The reaction Br(g) → Br(surface) on Br-covered Ru(10-10) at a coverage of 17.4 Br atoms/nm², starting from the clean surface (0.92 nm² slab cell) was studied in r2SCAN+rVV10 (remark: this method missed its lab check; a lower structure may exist; a rebuilt layer, which a real surface needn't reach; its electronic state is in doubt; r2SCAN+rVV10's magnetism here may be an artefact), where its integral reaction energy at this coverage, averaged from zero coverage equals -2.53 eV.
The reaction F(g) → F(surface) on initially bare ZrN(100), after adsorbing 1.2 F per nm² (0.84 nm² cell) was studied in rev-vdW-DF2//r2SCAN+rVV10 (remark: not checked against measurements), where its integral reaction energy at this coverage, averaged from zero coverage equals -6.09 eV.
The reaction O(surface) + H2S(g) → S(surface) + H2O(g) on initially bare tetragonal SrTiO3(001), SrO-ended, after replacing 0.8 O per nm² by S (1.21 nm² slab cell) was studied in rev-vdW-DF2//r2SCAN+rVV10 (remark: not checked against measurements), where its integral reaction energy at this coverage, averaged from zero coverage equals -1.22 eV.
The reaction 1/2 Cl2(g) → Cl(surface) on GaAs(110) slab, initially bare, with Cl surface coverage of 3.0 atoms per square nanometre (1.35 nm² slab cell) was studied in RPBE//r2SCAN+rVV10 (remark: r2SCAN+rVV10 missed its lab check on metals; a rebuilt layer, which a real surface needn't reach), where its integral reaction energy at this coverage, averaged from zero coverage equals -1.56 eV and its coverage-averaged reaction energy, 1.5 nm⁻² → this coverage equals -1.85 eV.
Within HSE06//r2SCAN+rVV10, the reaction H(surface) + HF(g) → F(surface) + H2(g) on H-capped 4H-SiC(000-1) with 12.2 H per nm² swapped for F (one H on every top C before exchange) (0.98 nm² slab cell) (remark: r2SCAN+rVV10 missed its lab check on metals; a rebuilt layer, which a real surface needn't reach; on the hexagonally stacked one of this polytype's two terraces) is found to have an integral reaction energy at this coverage, averaged from zero coverage of 0.16 eV and a coverage-averaged reaction energy, 9.2 nm⁻² → this coverage of -0.99 eV.
The reaction OH(surface) + 1/2 Cl2(g) → Cl(surface) + 1/2 O2(g) + 1/2 H2(g) on GaN(0001) with every outermost Ga singly capped (OH:H2O = 3:1), following OH → Cl ligand exchange at 5.7 nm⁻² (1.05 nm² slab cell) was studied in RPBE//r2SCAN+rVV10 (remark: not checked against measurements; a rebuilt layer, which a real surface needn't reach; the polar slab has an unscreened field; the starting surface has a lower form), where its integral reaction energy at this coverage, averaged from zero coverage equals 0.91 eV.
Within rev-vdW-DF2//r2SCAN+rVV10, the reaction 1/2 H2(g) → H(surface) on initially bare Au(100), after adsorbing 3.0 H per nm² (1.34 nm² cell) (remark: r2SCAN+rVV10 missed its lab check) is found to have an integral reaction energy at this coverage, averaged from zero coverage of 0.07 eV and a coverage-averaged reaction energy, 0.7 nm⁻² → this coverage of 0.06 eV.
The reaction HCl(g) → HCl(surface, split or whole) on HCl/GeO2(110) (rutile, 8.4 molecules nm⁻² adsorbed on the clean surface) (1.07 nm² slab cell) was studied in HSE06//r2SCAN+rVV10 (remark: not checked against measurements; sensitive to the slab's thickness), where its integral reaction energy at this coverage, averaged from zero coverage equals -0.65 eV and its coverage-averaged reaction energy, 5.6 nm⁻² → this coverage equals -0.13 eV.